According to r2SCAN+U, tetragonal Cs3Mn2Cl2F5 (No. 139) has a dNN(Mn–F) of 2.09 Å, a dNN(Mn–Cl) of 2.51 Å and a dNN(Cs–F) of 3.08 Å. At the r2SCAN+rVV10 level, Fr2CaTe2 (Ibam) shows a dNN(Ca–Te) of 3.04 Å and a dNN(Fr–Te) of 3.87 Å. According to r2SCAN, tetragonal perovskite SrNbO3 (No. 140) has a dNN(Nb–O) of 2.02 Å and a dNN(Sr–O) of 2.69 Å. At the r2SCAN level, trigonal HfRh2P2 (No. 164) shows a dNN(Rh–P) of 2.30 Å and a dNN(Hf–P) of 2.69 Å.